DFT results

Ca7PbMo8O32 (I-4) was studied in r²SCAN, where its B_0 equals 82 GPa. monoclinic Cu2GeSeS2 (Cc) was studied in r2SCAN+rVV10, where its B_0 equals 81 GPa. Fe3Al2Ge (P-3m1) was studied in r²SCAN, where its B_0 equals 116 GPa. Within r²SCAN, monoclinic Sr7CoTi6Ir2O24 (Cm) is found to have a B_0 of 171 GPa. monoclinic CoCr2Se4 (C2/m) was studied in r²SCAN, where its B_0 equals 67 GPa. Within r²SCAN, L21 Ni2ZrIn is found to have a B_0 of 154 GPa. Within r2SCAN+U, Mn7F16 (C2/m) is found to have a B_0 of 63 GPa. Within r²SCAN, tetragonal LiIrSn4 (I4/mcm) is found to have a B_0 of 80 GPa. Within r²SCAN, rhombohedral aluminum monosulfide (AlS) (R3m) is found to have a B_0 of 25 GPa. Within r²SCAN, orthorhombic Cs2AgNbS4 (Fddd) is found to have a B_0 of 16 GPa. Within r²SCAN, half-Heusler GdPdBi is found to have a B_0 of 84 GPa. orthorhombic MgPd8Sb2 (Immm) was studied in r²SCAN, where its B_0 equals 143 GPa. monoclinic monocalcium aluminate (CaAl2O4) (P21) was studied in r²SCAN, where its B_0 equals 86 GPa. FeCo5 (Cmmm) was studied in r²SCAN, where its B_0 equals 205 GPa. Within r²SCAN, orthorhombic PbCuPdSe3 (P212121) is found to have a B_0 of 48 GPa. Within r2SCAN+rVV10, Zr2CSe MAX phase is found to have a B_0 of 163 GPa.